First-principles data

Within r2SCAN+rVV10, a slab model of the orthorhombic Pca21 ZrO2 (010) surface (free-standing, 6 cation layers) (polar axis c, with 1 × (O added as a peroxide) on each face per 27 Å² cell) (remark: not checked against measurements) is found to have a mean bond length of peroxide O bound to 2 cations (at the surface) of 2.23 Å and a mean Bader charge of peroxide O bound to 2 cations (at the surface) of -0.69 e.